## InGaZnO4 (P2/m), Pt on Ga's site, with its cations ordered, in its lowest form at each charge
hybrid DFT (HSE06) results
remark: the supercell may bias an open shell's anisotropy; not checked against measurements
slope of the formation energy with tensile biaxial strain in the (001) plane (charge 0): -101 meV/%
slope of the formation energy with tensile strain under uniaxial stress along [100] (charge 0): 32 meV/%

## monoclinic HfO2, Ti in an interstitial position, ground-state configuration in each charge state
hybrid DFT (HSE06) results
remark: the supercell may bias an open shell's anisotropy; not checked against measurements
slope of the formation energy with tensile biaxial strain in the (001) plane (charge +3, Fermi level at the valence band top): -117 meV/%
slope of the formation energy with tensile strain under uniaxial stress along [100] (charge +3, Fermi level at the valence band top): 48 meV/%